First-principles data

According to HSE, U2CoS5 in C2/c has a max. atomic spin moment ms of 1.897 μ_B. At the GGA-PBEsol level, K2MnGeF6 in R-3 (-1% biaxial strain in the (0001) plane) shows a max. atomic spin moment ms of 4.502 μ_B, a strain energy of 1.119 meV per atom and a mean biaxial stress (tension positive) of -0.929 GPa. According to DD-r2SCANH, CsCrTe2 in R3m (+1% biaxial strain in the (0001) plane, other dimensions held) has a max. atomic spin moment ms of 3.428 μ_B. At the B3PW91 level, monoclinic Mg2MnCl6 in C2/m, no. 12 (spins ferromagnetic) shows a max. atomic spin moment ms of 4.551 μ_B. At the r²SCAN level, FeSbO4 in I41md (remark: doubtful: a missing or small moment may come from starting with too little spin, or none) shows a max. atomic spin moment ms of 2.831 μ_B and a median optical transition energy E_med of 1.558 eV. At the PBEsol+U level, monoclinic Na2UO3 in C2/m, no. 12 shows a max. atomic spin moment ms of 2.088 μ_B. According to r2SCAN+D4, monoclinic C4H12Br4CuN2 in C2/c, no. 15 (at 3 GPa) has a max. atomic spin moment ms of 0.488 μ_B. According to GGA-PBE, hexagonal SrMn2Al9 in P6/mmm, no. 191 has a max. atomic spin moment ms of 1.440 μ_B.